formula, system, functional, remark, result
gas-phase reaction Al(mmp)3 → Al(mmp)2 + mmp, mmp: 1-methoxy-2-methyl-2-propoxo, a collision-limit estimate on ωB97M(2)//PBE0-D3(BJ), not checked against measurements, upper-limit estimate of log10(k∞ / s⁻¹) at T = 200 °C -36.5; upper-limit estimate of log10(k∞ / s⁻¹) at T = 300 °C -26.4; upper-limit estimate of log10(k∞ / s⁻¹) at T = 400 °C -19.3
gas-phase reaction Cr(CO)5(NMe3) → Cr(CO)5 + NMe3, -, a collision-limit estimate on ωB97M-V//PBE0-D3(BJ), not checked against measurements, upper-limit estimate of log10(k∞ / s⁻¹) at T = 200 °C 6.5; upper-limit estimate of log10(k∞ / s⁻¹) at T = 300 °C 8.8; upper-limit estimate of log10(k∞ / s⁻¹) at T = 400 °C 10.4
gas-phase reaction SbCl2(SMe) → SbCl2 + SMe, -, a collision-limit estimate on ωB97M(2)//PBE0-D3(BJ), not checked against measurements, upper-limit estimate of log10(k∞ / s⁻¹) at T = 200 °C -8.8; upper-limit estimate of log10(k∞ / s⁻¹) at T = 300 °C -4.1; upper-limit estimate of log10(k∞ / s⁻¹) at T = 400 °C -0.7
the gas-phase reaction GaCl2(NSi2H6) → GaCl2 + NSi2H6, NSi2H6: disilylamido, a collision-limit estimate on ωB97M(2)//PBE0-D3(BJ), not checked against measurements, upper-limit estimate of log10(k∞ / s⁻¹) at T = 200 °C -23.7; upper-limit estimate of log10(k∞ / s⁻¹) at T = 300 °C -16.2; upper-limit estimate of log10(k∞ / s⁻¹) at T = 400 °C -10.9
gas-phase reaction Sb(NMe2)3 → Sb(NMe2)2 + NMe2, -, a collision-limit estimate on PBE0-D3(BJ), not checked against measurements, upper-limit estimate of log10(k∞ / s⁻¹) at T = 200 °C -3.7; upper-limit estimate of log10(k∞ / s⁻¹) at T = 300 °C 0.5; upper-limit estimate of log10(k∞ / s⁻¹) at T = 400 °C 3.4
gas-phase reaction ScH3 → ScH2 + H, -, a collision-limit estimate on ωB97M(2)//PBE0-D3(BJ), not checked against measurements, upper-limit estimate of log10(k∞ / s⁻¹) at T = 200 °C -15.8; upper-limit estimate of log10(k∞ / s⁻¹) at T = 300 °C -10.2; upper-limit estimate of log10(k∞ / s⁻¹) at T = 400 °C -6.2
gas-phase reaction GeCl4(PMe3) → GeCl4 + PMe3, -, a collision-limit estimate on ωB97M(2)//PBE0-D3(BJ), not checked against measurements; at the collision or kT/h limit, upper-limit estimate of log10(k∞ / s⁻¹) at T = 200 °C 13.0
gas-phase reaction BiMe2(hmds) → BiMe2 + hmds, hmds: bis(trimethylsilyl)amido, a collision-limit estimate on ωB97M-V//PBE0-D3(BJ), not checked against measurements, upper-limit estimate of log10(k∞ / s⁻¹) at T = 200 °C -6.8; upper-limit estimate of log10(k∞ / s⁻¹) at T = 300 °C -2.0; upper-limit estimate of log10(k∞ / s⁻¹) at T = 400 °C 1.3
gas-phase reaction VCl4 → VCl3 + Cl, -, a collision-limit estimate on ωB97M(2)//PBE0-D3(BJ), not checked against measurements, upper-limit estimate of log10(k∞ / s⁻¹) at T = 200 °C -17.6; upper-limit estimate of log10(k∞ / s⁻¹) at T = 300 °C -11.5; upper-limit estimate of log10(k∞ / s⁻¹) at T = 400 °C -7.2
gas-phase reaction NH2Br → NH2 + Br, -, a collision-limit estimate on ωB97M(2)//PBE0-D3(BJ), not checked against measurements, upper-limit estimate of log10(k∞ / s⁻¹) at T = 200 °C -7.5; upper-limit estimate of log10(k∞ / s⁻¹) at T = 300 °C -3.4; upper-limit estimate of log10(k∞ / s⁻¹) at T = 400 °C -0.4
the gas-phase reaction [GaMe2F]2 → 2 GaMe2F, -, a collision-limit estimate on ωB97M(2)//PBE0-D3(BJ), not checked against measurements, upper-limit estimate of log10(k∞ / s⁻¹) at T = 200 °C 2.0; upper-limit estimate of log10(k∞ / s⁻¹) at T = 300 °C 5.0; upper-limit estimate of log10(k∞ / s⁻¹) at T = 400 °C 7.1
gas-phase reaction BMe2 → BMe + Me, -, a collision-limit estimate on ωB97M(2)//PBE0-D3(BJ), not checked against measurements, upper-limit estimate of log10(k∞ / s⁻¹) at T = 200 °C -18.1; upper-limit estimate of log10(k∞ / s⁻¹) at T = 300 °C -12.0; upper-limit estimate of log10(k∞ / s⁻¹) at T = 400 °C -7.7
gas-phase reaction B(SH)3 → B(SH)2 + SH, -, a collision-limit estimate on ωB97M-V//PBE0-D3(BJ), not checked against measurements, upper-limit estimate of log10(k∞ / s⁻¹) at T = 200 °C -28.7; upper-limit estimate of log10(k∞ / s⁻¹) at T = 300 °C -20.5; upper-limit estimate of log10(k∞ / s⁻¹) at T = 400 °C -14.8
gas-phase reaction BCl2(OEt) → BCl(OEt) + Cl, -, a collision-limit estimate on ωB97M-V//PBE0-D3(BJ), not checked against measurements, upper-limit estimate of log10(k∞ / s⁻¹) at T = 200 °C -38.9; upper-limit estimate of log10(k∞ / s⁻¹) at T = 300 °C -29.0; upper-limit estimate of log10(k∞ / s⁻¹) at T = 400 °C -22.1
gas-phase reaction GaEtCl2 → GaCl2 + Et, -, a collision-limit estimate on PBE0-D3(BJ), not checked against measurements, upper-limit estimate of log10(k∞ / s⁻¹) at T = 200 °C -12.0; upper-limit estimate of log10(k∞ / s⁻¹) at T = 300 °C -6.5; upper-limit estimate of log10(k∞ / s⁻¹) at T = 400 °C -2.7
the gas-phase reaction AlCl2(NHMe) → AlCl2 + NHMe, -, a collision-limit estimate on ωB97M(2)//PBE0-D3(BJ), not checked against measurements, upper-limit estimate of log10(k∞ / s⁻¹) at T = 200 °C -27.2; upper-limit estimate of log10(k∞ / s⁻¹) at T = 300 °C -19.2; upper-limit estimate of log10(k∞ / s⁻¹) at T = 400 °C -13.6
gas-phase reaction In(dmae) → In + dmae, dmae: 2-dimethylaminoethoxo, a collision-limit estimate on ωB97M-V//PBE0-D3(BJ), not checked against measurements; spin-orbit coupling is treated only roughly, upper-limit estimate of log10(k∞ / s⁻¹) at T = 200 °C -23.8; upper-limit estimate of log10(k∞ / s⁻¹) at T = 300 °C -16.7; upper-limit estimate of log10(k∞ / s⁻¹) at T = 400 °C -11.7
gas-phase reaction Cd(NMe2) → Cd + NMe2, -, a collision-limit estimate on PBE0-D3(BJ), not checked against measurements; at the collision or kT/h limit, upper-limit estimate of log10(k∞ / s⁻¹) at T = 200 °C 13.0; upper-limit estimate of log10(k∞ / s⁻¹) at T = 300 °C 13.1
the gas-phase reaction Si(NMe2)3(OtBu) → Si(NMe2)3 + OtBu, -, a collision-limit estimate on ωB97M-V//PBE0-D3(BJ), not checked against measurements, upper-limit estimate of log10(k∞ / s⁻¹) at T = 200 °C -35.9; upper-limit estimate of log10(k∞ / s⁻¹) at T = 300 °C -25.9; upper-limit estimate of log10(k∞ / s⁻¹) at T = 400 °C -19.0
gas-phase reaction WOF4(SMe2) → WOF4 + Me2S, -, a collision-limit estimate on r2SCAN-D4//PBE0-D3(BJ), not checked against measurements, upper-limit estimate of log10(k∞ / s⁻¹) at T = 200 °C 9.3; upper-limit estimate of log10(k∞ / s⁻¹) at T = 300 °C 10.8; upper-limit estimate of log10(k∞ / s⁻¹) at T = 400 °C 11.8
gas-phase reaction SnMe(OH)3 → SnMe(OH)2 + OH, -, a collision-limit estimate on ωB97M-V//PBE0-D3(BJ), not checked against measurements, upper-limit estimate of log10(k∞ / s⁻¹) at T = 200 °C -24.0; upper-limit estimate of log10(k∞ / s⁻¹) at T = 300 °C -16.6; upper-limit estimate of log10(k∞ / s⁻¹) at T = 400 °C -11.4
gas-phase reaction Bi(iBu)3 → Bi(iBu)2 + iBu, -, a collision-limit estimate on PBE0-D3(BJ), not checked against measurements, upper-limit estimate of log10(k∞ / s⁻¹) at T = 200 °C -1.3; upper-limit estimate of log10(k∞ / s⁻¹) at T = 300 °C 2.5; upper-limit estimate of log10(k∞ / s⁻¹) at T = 400 °C 5.3
gas-phase reaction SnMe2 → SnMe + Me, -, a collision-limit estimate on CCSD(T)//PBE0-D3(BJ), not checked against measurements; spin-orbit coupling is treated only roughly, upper-limit estimate of log10(k∞ / s⁻¹) at T = 200 °C -8.0; upper-limit estimate of log10(k∞ / s⁻¹) at T = 300 °C -3.6; upper-limit estimate of log10(k∞ / s⁻¹) at T = 400 °C -0.5
gas-phase reaction TaCl(OiPr)4 → TaCl(OiPr)3 + OiPr, -, a collision-limit estimate on ωB97M(2)//PBE0-D3(BJ), not checked against measurements, upper-limit estimate of log10(k∞ / s⁻¹) at T = 200 °C -29.5; upper-limit estimate of log10(k∞ / s⁻¹) at T = 300 °C -20.8; upper-limit estimate of log10(k∞ / s⁻¹) at T = 400 °C -14.7